DFT results

HSE06 ΔSCF on r2SCAN+rVV10 geometries run on amorphous HfO2 with 6.7 F atoms/nm², surface Hf atom (bonded to 6 O, and to O of the adsorbate; 3.8 Å below the adsorbate-free surface's top heavy atom) beside reacted MoO2Cl2 (split into ClMoO2 (on Hf and O) and Cl (on Hf)), at a coverage of 0.84/nm² (remark: its lab check passed, but had no case like this; one small patch, and a learned potential made the glass; the surface is metastable, as it has a lower form; its calibration, in a metal, may not carry over; other products may be lower; less sure for a transition metal in a compound) finished: Hf 4f7/2 core-electron binding energy (CEBE) from the adsorbate-free substrate's vacuum level on a scale anchored to one measured line = 22.11 eV